B3LYP-D4/C-PCM predicts that the first transition state in the aqueous cleavage of the Si-H bond of Si(SiH3)3-H (a cluster model of silicon) by HF2⁻ (1 further explicit water, etchant at 1 mol/L, associative path; at this point: Si-F forms) has a Si-H distance (bond to the leaving group) of 1.489 Å, a magnitude of the imaginary frequency of 72 cm-1, a Si-F distance (forming bond) of 2.039 Å and an angle between the forming bond and the bond to the leaving group of 83 degrees.
ωB97M-V/SMD//B3LYP-D4 predicts that the second intermediate in the aqueous cleavage of the Si-O bond of Si(OH)2F-OSiH3 (a cluster model of SiO2) by H3PO4 (1 further explicit water, etchant at 1 mol/L, associative path; at this point: adduct) has a Si-O Wiberg bond order (bond to the leaving group) of 0.33, an intrinsic atomic orbital charge on the central Si of 1.95 e and an intrinsic atomic orbital charge on the leaving O of -0.85 e.
HSE06 on r2SCAN+rVV10 geometries predicts that a parallel bilayer of Bi2Se3 in AbCaB AbCaB stacking (site order: bottom to top, uppercase = anion) (remark: not checked against measurements) has a theoretical band gap of 1.15 eV.
r2SCAN on r2SCAN+rVV10 geometries gives the reaction Si-C + HCl → Si-Cl + H-C of one molecule with one Si-C bond in amorphous SiOCN with 11 at.% H (Si$_{40}$O$_{40}$N$_{18}$C$_{10}$H$_{14}$ model) (typical bond, 1.88 Å, Si bonded to 2 O, 1 N, 1 C, leaving C to 4 Si at 105°, 111° and 122° from the bond) (remark: the same calculation in r2SCAN+rVV10 missed its lab check on reaction energies; the glass is a bond-switching model) a reaction energy (from the free gas and the empty glass, negative if favourable) of 0.75 eV.
r2SCAN-D4/SMD//B3LYP-D4 predicts that the reaction Si(OH)$_3$-OSi(CH$_3$)$_3$ + OH⁻ (aqueous Si–O cleavage, cluster model for silylated oxides or low-k films) (3 extra explicit H2O, [etchant] = 1 M, associative pathway) (remark: this method missed its lab check; the change with temperature is unreliable) has a log10 of the Eyring rate per bond in s⁻¹ (80 °C, 1 mol/L of etchant) of 5.1.
DFT (PBEsol) predicts that Ge on 1L 1T-PtSe$_2$ (one adsorbed atom) (remark: the same calculation in r2SCAN+rVV10 missed its lab check on barriers) has a hopping diffusion barrier in the easiest direction of 0.745 eV.
r2SCAN+rVV10//rev-vdW-DF2 gives NiCl$_2$* ⟶ NiCl* + Cl* on a 8.7 nm⁻² Cl-precovered, Si-terminated NiSi$_2$(111) surface (1.15 nm² surface supercell) (remark: this method puts whole depositions too far uphill; the surface itself rearranges; the layer rearranges into a higher form than its reference, and a lower one may exist) a reaction energy (each species adsorbed separately) of -0.39 eV.
LAK on r2SCAN geometries gives an O atom (bonded to 1 Ga and 2 Zn at 1.82 to 1.94 Å) in amorphous 1:3:6 indium-gallium-zinc oxide (melt-quench model no. 7, without defects) (remark: such values missed their lab check; a learned potential made the glass; the sign means little, as η is near 1) a quadrupole coupling C_Q of ¹⁷O of -2.90 MHz.
r2SCAN meta-GGA gives a vacancy on an O site with F incorporated, near the interface of Al$_2$O$_3$ on InP(001) with In termination (0.1 Å into the amorphous Al2O3 from interface 1, the upper cation-terminated (001) face of InP against Al2O3) (remark: one site in one model; includes a wider rearrangement of the stack; a lower structure may be missing; not checked against measurements) a binding energy (positive if bound) relative to a free F atom (Fermi level at the VBM of InP) of 6.90 eV.
r2SCAN+rVV10 predicts that a twofold-coordinated N with a dangling bond (bonded to two Si) near Si$_3$N$_4$/Al$_{0.25}$Ga$_{0.75}$N interfaces on polar Al$_{0.25}$Ga$_{0.75}$N faces (2.4 Å into the amorphous Si3N4 from interface 2, the N face, (000-1), of Al0.25Ga0.75N against Si3N4, total charge 0, reaction: N-H + H′2 → N-H′ + HH′) (remark: one path at one site in one model; an end point may not be fully relaxed; not checked against measurements) has an energy of the initial state relative to the neutral passivated site alone and H2 in the gas of 0.24 eV.
rev-vdW-DF2 predicts that the band of the O-H stretch of hydrogen-bonded OH bonded to two Hf (the lower in wavenumber of 2 such; one mode per cell) at the reacting site before the step O-H* + O-HfCl3* → (O)2HfCl2* + HCl (earlier: HfCl4 binds at O-H and loses Cl as HCl; one surface proton had also moved) on hydroxylated m-HfO$_2$(001) with 7.6 bridging OH/nm² (1.1 nm² supercell) (remark: such values missed their lab check in r2SCAN+rVV10) has a harmonic wavenumber of 3000 cm-1.
HSE06 hybrid DFT predicts that a vanadium-on-aluminum substitution in AlAs (total magnetization (μB): 2 for q = 0, 3 for q = -1) (remark: from an extrapolated curve; such barriers missed their lab check, and real ones can be far lower) has a classical capture barrier from the configuration-coordinate curves (electron capture at charge 0) of 0.08 eV and a classical capture barrier from the configuration-coordinate curves (hole capture at charge -1) of 2.47 eV.